Calculated properties

At the evGW0@r2SCAN level, monoclinic Na2CdSnS3Se in Cm, #8 shows a computed band-gap energy of 3.0 eV.

According to LDA, monoclinic PbCdSn2Te4 in P2/m, #10 (uniaxial strain ∥ [001]: -2.4%, transverse dimensions constant) has a computed band-gap energy of 0.0 eV.